Simulation summary

BeNa2GeO4(001) surface [No. 14] (outermost layer O, subsurface Be) was studied in r2SCAN, where its filled surface states above valence top equals 0.19 eV and its tensile surface stress averaged over directions equals 0.3 N/m. Within r2SCAN, WZr3N6(010) surface [No. 36] (outermost layer 2 N, subsurface N) is found to have a filled surface states above valence top of 0.27 eV and a tensile surface stress averaged over directions of 1.2 N/m.